Computed values

r2SCAN+rVV10 run on Be2SiS4 (space group No. 82) finished: density ρ = 2.47 g/cm3, energy relative to competing phases = 44 meV per atom, cohesive energy (E_coh) = 4.54 eV/atom
r2SCAN+DMFT at 600 K with a fixed double counting run on Fe3Co2NiSi2 (space group No. 132) finished: relative change in ρ at one-tenth of the assumed scattering rate = 4 %, DMFT power factor in the paramagnetic state at 600 K = 4.0 μW/(cm K²), electronic thermal conductivity κ_e in the paramagnetic state at 600 K from DMFT = 9.8 W/(m·K)
Boltzmann transport at a constant relaxation time (r2SCAN's bands fitted to HSE06's, with spin-orbit coupling) run on Ag3AuIn2Ga2Te8 (space group No. 81), temperature: 900, bands: hse06 finished: Seebeck coefficient S at 900 K and zero doping = -270 μV/K
DFT-r2SCAN run on Cu3BeS4 (space group No. 121) finished: magnetic moment = 0.00 μB/atom